DFT results

| formula | space group | functional | average volume per atom [Å^3/atom] |
|---|---|---|---|
| In3Ga2P5 | I-4m2 | DFT-PBE | 24.1 |